formula, space group, system, method, result
Al3Ge2Sb3, "R3m, rhombohedral", -, DFT-HSE06, theoretical band-gap energy 0.3 eV
CdInAlTe4, "I-4, tetragonal", -, "full matrix elements in PBEsol, on HSE06's bands", full-matrix-element electron mobility 120 cm2/V·s
Ta2H3, "Fdd2, orthorhombic", -, DFT-r2SCAN, formation energy -0.1 eV atom⁻¹
TiWO4, C2/m, -, r2SCAN+rVV10, incompressibility 243 GPa
LaMgIO6, "P312, trigonal", -, DFT-HSE06, formation energy -1.9 eV atom⁻¹
tetragonal YC2, I4/mmm, -, rev-vdW-DF2, magnetization M 0.0 Bohr magnetons per atom
GeSb4Se4, "P-3m1, trigonal", -, r2SCAN+D4, formation energy -0.2 eV atom⁻¹
Be3WN4, "Pmn21, orthorhombic", temperature: 300, Boltzmann equation in r2SCAN, "κ_l,avg (300 K, phonon BTE, r2SCAN) 29.41 W m-1 K-1; smallest principal value of the lattice thermal conductivity tensor at 300 K calculated with the r²SCAN functional 26.1 W m-1 K-1; lattice thermal conductivity anisotropy ratio κ_max/κ_min at 300 K (BTE, r2SCAN) 1.21; average frequency-normalised phonon linewidth at 300 K (Boltzmann transport, r2SCAN) 0.57 %; relative coherence contribution to the lattice thermal conductivity at 300 K (BTE, r2SCAN) 0.88 %"